{"compound": "1,3-c-C6H8 adsorbate on Mo(321)", "system": "chd: 1,3-cyclohexadiene", "method": "detailed balance with unit sticking on RPBE//rev-vdW-DF2", "remark": "the same calculation in rev-vdW-DF2 missed its lab check on binding energies", "log10 of the thermal desorption rate constant k_des in s⁻¹ at 200 °C": -0.1, "log10 of the thermal desorption rate constant k_des in s⁻¹ at 300 °C": 2.9, "log10 of the thermal desorption rate constant k_des in s⁻¹ at 400 °C": 5.1}